DFT results

PBE predicts that NiAl (nickel monoaluminide) (No. 38) (started as Amm2) has a density of states within about 0.2 eV of the Fermi energy of 0.499 states/eV per atom.

PBE+D3(BJ) predicts that SbVS4 (No. 156) (-2% biaxial strain in the (0001) plane) has a density of states within about 0.2 eV of the Fermi energy of 0.456 states/eV per atom, a spin polarisation in the vicinity of the Fermi level of 37.81 %, a maximum site-projected spin moment of 1.100 Bohr magnetons, an E_strain of 7.618 meV/atom and a ⟨σ_∥⟩ (tension positive) of -3.192 GPa.